Task: estimate the r2SCAN result for lithium at the [1-10] tilt Σ3 (111) symmetric coincidence-site-lattice grain boundary in BCC Mo (substituting on the most compressed Mo site, one solute atom per 0.69 nm²) (remark: this method missed its lab check).
Answer: energy change on moving the solute from a substitutional site in bulk Mo to the segregation site -0.47 eV

Q: What does transition-state theory on HSE06-D3(BJ)//r2SCAN+rVV10 give for the reaction O-AlMeCl* + H2O → O-AlCl(OH)* + CH4 (co-reactant's ligand exchange; following O-H* + AlMe2Cl → O-AlMeCl* + CH4; the grafted Al is bonded to two O and one OH of the surface) on hydroxylated monoclinic HfO₂(001) surface bearing 7.6 bridging OH per nm² (1.06 nm² cell) (remark: r2SCAN+rVV10 missed its lab check on barriers; the barrier may be largely the molecule's release from another site)?
A: The log10(r/s⁻¹) per free site from the gas at 1 Torr and 200 °C is 0.9, the log10(r/s⁻¹) per free site from the gas at 1 Torr and 300 °C is 1.0, the log10(r/s⁻¹) per free site from the gas at 1 Torr and 400 °C is 1.2, the base-10 log of the elementary-step rate constant, in s⁻¹, from the adsorbed initial state at 100 °C is -0.9, the base-10 log of the elementary-step rate constant, in s⁻¹, from the adsorbed initial state at 200 °C is 2.0 and the base-10 log of the elementary-step rate constant, in s⁻¹, from the adsorbed initial state at 300 °C is 3.9.

Task: estimate the B3LYP-D4/C-PCM result for In–O bond cleavage in In(OH)₂(H₂O)-OIn(OH)₂(H₂O) (In₂O₃ cluster model) by HF₂⁻ and NH₄⁺ in aqueous solution (3 further explicit waters, etchant at 1 mol/L, its parts already together, a path on which the metal first binds the new group) (remark: this method missed its lab check; the metal has fewer neighbors than in many solids, so may react far more easily than its film; the metal may hold too few waters; ωB97M-V's barriers on metals are below measured ones; forms with a further bridge, which can be much lower, were left out).
Answer: rise in G at 25 °C evaluated between the same two points as the ωB97M-V barrier 45.9 kJ/mol

Q: What does r2SCAN ΔSCF on r2SCAN+rVV10 geometries give for an S atom (bonded to 2 C) of intact adsorbed thiophene on bare Ge(100), with buckled dimers (p(2×2)) (coverage 0.78 per nm²) (remark: not checked against measurements)?
A: The initial-state part of the S 2p3/2 shift (relative to S bonded to 2 C in gaseous thiophene) is 0.08 eV.

Q: What does RPBE on rescaled r2SCAN geometries give for (100) cleavage with Be replacing Cu atoms at the fracture plane in Cu (Fm-3m) (3.92 Be per nm² or 1 per 4 primitive cells of the plane, neutral cell, cut between atomic planes 1.79 Å apart) (remark: not checked against measurements)?
A: The relaxed W_sep (total for the two surfaces) is 2.58 J m-2.

Q: What does PBEsol give for perovskite SrZrO₃ with 1 La and 1 K co-substituted on the Sr site in 8 formula units (lowest arrangement found, stress-free, space group Pm, pseudocubic axes a ≤ b ≤ c, single domain at 0 K and fixed strain) (remark: the same calculation in r2SCAN+rVV10 missed its lab check; the cell is polar, so this may be a frozen ferroelectric's response)?
A: The ⟨εs⟩ is 36.3, the static relative permittivity along the a axis is 37.1, the static relative permittivity along the b axis is 38.3 and the static relative permittivity along the c axis is 33.4.

Task: estimate the ωB97M-V//ωB97X-D3(BJ) result for the reactant complex of the gas-phase ligand exchange MoH2(EtCp)2 + AlCl3 → MoH(EtCp)2Cl + AlHCl2 (singlet) (remark: not checked against measurements).
Answer: enthalpy relative to the separated reactants at 298 K -149.5 kJ/mol

Q: What does CCSD(T)//ωB97X-D3(BJ) give for the gas-phase dissociation BCl2(OSiMe3) → BCl(OSiMe3) + Cl (remark: not checked against measurements)?
A: The bond cleavage energy at 0 K is 5.13 eV.

Task: estimate the r2SCAN on r2SCAN+rVV10 geometries result for the reaction P=O + H2 → P(H)-OH of one molecule with one P=O bond in phosphosilicate glass (PSG) with P:Si = 1:8 (Si₃₂P₄O₇₄ model) (at one 1.45 Å bond picked as typical, with the attacked P bonded to O at 1.45, O at 1.57, O at 1.57 and O at 1.58 Å, and the double bond's O to 1 P) (remark: the same calculation in r2SCAN+rVV10 missed its lab check on reaction energies; the glass is a bond-switching model).
Answer: ΔEr with respect to the isolated gas molecule and the empty glass host (exothermic if < 0) 0.85 eV

Task: estimate the r2SCAN+rVV10//rev-vdW-DF2 result for cyclo[C(CH3)CH2CH2CH2CH2] adsorbed on Hf/N-terminated HfN(100) (remark: the same calculation in rev-vdW-DF2 missed its lab check).
Answer: E_form using CH₄ gas and H₂ gas as references 3.91 eV

Task: estimate the r2SCAN molecular dynamics result for one impact of a neutral 50 eV Ar atom on Si(100)-(2×1) surface with all dimers doubly occupied by Br (one per dimer atom) (incident at 30° from the normal, on a line that passes 1.79 Å from Br 2.1 Å above the top and 1.40 Å from Si at the top, slab at 0 K, depths below the host's highest atom, negative above it) (remark: one trajectory, not a mean).
Answer: potential energy gain after 460.1 fs 17.30 eV

Task: estimate the HSE06 result for a missing O atom complexed with a missing O atom (VO–VO) in alpha-quartz SiO₂ (net spin 0 μB at charge +2 and 1 μB at charge +1) (remark: one charge is never the lowest (negative U); an unsure charge correction; such values missed their lab check).
Answer: E_rel (q = +2, from the q = +1 geometry) 1.65 eV, Huang–Rhys factor S for relaxation in charge state +2 from the geometry of charge state +1 44, effective phonon energy at charge +2, +2/+1 configuration coordinate 32 meV, E_rel (q = +1, from the q = +2 geometry) 1.78 eV, Huang–Rhys factor S for relaxation in charge state +1 from the geometry of charge state +2 37 and effective phonon energy at charge +1, +2/+1 configuration coordinate 42 meV

Task: estimate the HISS result for an O vacancy near the interface of HfO2/SiO2 on Si(001) (model 2) (2.0 Å into the amorphous HfO2 from interface 3, the second interface of SiO2 with HfO2, at a site bonded to 3 Hf, Fermi level at the VBM of Si, against O2 molecules) (remark: one site in one model; not checked against measurements).
Answer: E^f (q = 0) 6.90 eV

Q: What does r2SCAN+rVV10 give for one Mn adatom on the Al(111) surface biaxially compressed by 1.5% (remark: not checked against measurements)?
A: The activation energy for adatom hopping along the easiest direction is 0.034 eV.

Q: What does RPBE give for one Au adatom on the Ti(0001) surface biaxially compressed by 3% (remark: not checked against measurements; the program warned about an electronic state; the clean slab's structure differs between functionals)?
A: The activation energy for adatom hopping along the easiest direction is 0.069 eV.

Q: What does LDA give for an anatase TiO₂ supercell of 16 formula units with 1 Ga and 1 Sb substituting for Ti (lowest arrangement found, stress-free, space group Pm, the ideal anatase cell's axes a ≤ b) (remark: not checked against measurements; includes local shifts around the defects)?
A: The mean Ti polar displacement along the a axis is 0.000 Å, the mean polar off-centring of titanium along the b axis is 0.005 Å, the c component of the average Ti polar displacement is 0.008 Å and the P_ionic from formal oxidation states is 0.9 μC cm⁻².

Q: What does DD-PBE0 on HSE06 geometries give for substitutional Zn on the In site complexed with substitutional Si on the In site (ZnIn–SiIn) in c-In₂O₃ (charge +1, spin 1/2, on the In site with 6 O at a mean 2.19 Å and the In site with 6 O at a mean 2.19 Å, about C1 symmetry, nucleus: O with 1 Si at 1.65 Å and 1 In at 2.33 Å, 2.23 Å from the atom with the most spin) (remark: a lower, rearranged state exists)?
A: The a_iso(¹⁷O) is -46.3 MHz, the axial component of the ¹⁷O hyperfine tensor, (A∥ − A_iso)/2 is -68.6 MHz, the CQ(¹⁷O) is 6.97 MHz and the ∫(ρ↑ − ρ↓) dV over the atom's Voronoi cell is 0.416 electrons.

Q: What does HSE06-D3(BJ)//r2SCAN+rVV10 give for the reaction GeCl4(g) → GeCl3* + Cl* (dissociative adsorption; GeCl3 goes to the Ge atom and Cl to the Sn atom) at the two atoms of one dimer (bare Ge and bare Sn) on 2×1-reconstructed Ge(001), otherwise H-terminated (2.56 nm² cell) (remark: not checked against measurements)?
A: The pre-reaction adsorption energy, negative when bound is -0.65 eV and the reaction energy at the most stable site found, from separated reactants to product is -2.60 eV.

Task: estimate the RPBE result for Ag at the coincidence interface of Ru(0001) with Ta-terminated WC-type TaN(0001) (one solute atom per 1.01 nm², matched at 16:13 surface cells, rotated by 13.9°, TaN strained by 2.2% and 2.2%) (remark: the same calculation in r2SCAN missed its lab check; an idealized interface, with no sites tried inside the TaN; the conductor would break within itself first).
Answer: solute-induced change in the work of separation per solute atom in the Rice-Wang model, solute on the TaN side after fracture (negative = embrittling) -2.03 eV

Task: estimate the r2SCAN+rVV10 result for the band of the O-C stretch of CH bonded to two C and O (mixed with the C-C stretch of CH3 bonded to C; rock of CH3 bonded to C; one mode per cell) at the reacting site after the step AlMe2(OiPr) → AlMe(OiPr)* + Me* on bare Ru(0001) surface (1.0 nm² cell) (remark: not checked against measurements; the product may have lower forms).
Answer: IIR per cell (E ⊥ surface) 19 km/mol

Q: What does r2SCAN-D4//ωB97X-D3(BJ) give for the gas-phase formation of MoOClF₃ and SiCl₃F from MoOF₄ and SiCl₄ via ligand exchange (remark: not checked against measurements; part of the path wasn't followed, so the barrier may be higher)?
A: The enthalpy barrier at 298 K for the singlet channel relative to the free reactants is 71.7 kJ/mol.

Task: estimate the HSE06 result for interstitial H in amorphous In-W oxide (In:W = 14:1) (156-atom sample no. 6, Fermi level at the conduction band minimum, against ½H2) (remark: a learned potential made the glass; the activation energy is too high, to judge by measurements on In-Ga-Zn oxides).
Answer: sum of the lowest formation energy and the long-range migration barrier, charge +1 -0.07 eV

Q: What does r2SCAN give for a Zn atom (neighbours O at 1.88, 1.99, 2.00 and 2.03 Å; nearest metal Zn at 2.76 Å) in a-In–Ga–Zn–O with cation ratio In:Ga:Zn = 2:1:3 (defect-free, quenched sample 5) (remark: not checked against measurements; a learned potential made the glass)?
A: The ΔEB(Zn 1s, initial state) with respect to the pristine-film Zn average is -0.10 eV.

Task: estimate the optB86b-vdW on r2SCAN geometries result for Cu diffusion by exchange with a vacancy in RhSi (Pnma) (on Si's site, paired with a vacancy of Si, axes b < a < c) (remark: not checked against measurements; activation energies built on it missed their lab check).
Answer: diffusion barrier along [010] 0.50 eV, upper bound on the migration barrier for three-dimensional diffusion 1.63 eV and E_saddle,max (solute hops) − E_min (solute–vacancy pair) 0.37 eV